| formula | symmetry | method | result |
|---|---|---|---|
| orthorhombic antimony tritelluride | Fdd2 | r2SCAN+rVV10 | 5s-projected local density of states at the Fermi level per eV per antimony atom 0.008; 5p-projected local density of states at the Fermi level per eV per antimony atom 0.038; 5s-projected local density of states at the Fermi level per eV per tellurium atom 0.002; 5p-projected local density of states at the Fermi level per eV per tellurium atom 0.033 |
| KC2O2N5 | P-1 | r2SCAN | rate of change of the band gap with pressure -40.3 meV/GPa; calculated change in band gap per unit volumetric strain 0.64 eV; calculated volume deformation potential of the minimum direct band gap 0.52 eV; bulk modulus of elasticity 15.8 GPa |
| Sr2CuTeO6 | I4/m | r2SCAN shifted to the HSE06 gap | n_o(589 nm) 2.03; n_c(589 nm) 1.97 |
| In(NH3)2F3 | C2/m | r2SCAN+rVV10 | EFG tensor eigenvalue V_zz for In 12.8 ×10²¹ V/m²; quadrupole asymmetry parameter for indium 0.92; magnitude of C_Q(In) 238 MHz; maximum indium nuclear quadrupole resonance (NQR) frequency 36.8 MHz; EFG tensor eigenvalue V_zz for N -4.27 ×10²¹ V/m²; quadrupole asymmetry parameter for nitrogen 0.38 |
| C14H12AgN3O5 | P-1 | r2SCAN+rVV10 shifted to the HSE06 gap | n(0) 1.86; electronic dielectric constant 3.46; refractive index n (λ = 589 nm) 1.94; birefringence Δn at long wavelengths 0.451; Δn(589 nm) 0.543; Abbe's number 14 |
| monoclinic Rb3KZn2Pb2 | Pm | r2SCAN | hole effective mass m_h* at 13° to the [10−1] axis 0.72 m0; m_h* (∥ b) 1.1 m0; hole effective mass m_h* at 16° to the [101] axis 3.7 m0 |
| rhombohedral Cu2Cr3SbS8 | R-3m | r2SCAN | heat of formation -0.8 eV/atom |
| Ca3ZnCoO6 | C2/c | r2SCAN+U shifted to the HSE06 gap | index of refraction at 589 nm for light polarized 23° from the c-axis 2.20; refractive index along the b axis at 589 nm 2.25; index of refraction at 25° to the a-axis for a wavelength of 589 nm 2.34 |
| tetragonal SrAu2Si2 | I4/mmm | r2SCAN | Drude plasma frequency 5.68 eV; square root of the mean-square Fermi velocity 9.05 ×10⁵ m/s; interconnect figure of merit ρλ 14.3 ×10⁻¹⁶ Ω m²; minimum unscreened plasma frequency 5.45 eV; maximum Drude plasma frequency 6.11 eV; product of bulk resistivity and mean free path (ρ_0λ) along the optimal axis 12.5 ×10⁻¹⁶ Ω m² |
| rhombohedral germanium triphosphide | R-3m | r2SCAN | ε_2 at 0.5 eV excluding the intraband (Drude) term 12; ε_2 at 0.75 eV excluding the intraband (Drude) term 25; ε_2 at 1 eV excluding the intraband (Drude) term 36; ε_2 at 1.25 eV excluding the intraband (Drude) term 16; ε_2 at 1.5 eV excluding the intraband (Drude) term 8.1; ε_2 at 2 eV excluding the intraband (Drude) term 9.5 |
| tetragonal Zr2IrPt3Si4 | P-4m2 | r2SCAN | average Bader volume of Zr 14.1 Å^3; average Bader volume of Ir 19.3 Å^3; average Bader volume of Pt 23.2 Å^3; average Bader volume of Si 10.6 Å^3 |
| orthorhombic Na2Ba4Mo2O11 | Amm2 | r2SCAN | EFG tensor eigenvalue V_zz for Ba -7.33 ×10²¹ V/m²; quadrupole asymmetry parameter for barium 0.75; magnitude of C_Q(Ba) 41.8 MHz; maximum barium nuclear quadrupole resonance (NQR) frequency 22.8 MHz |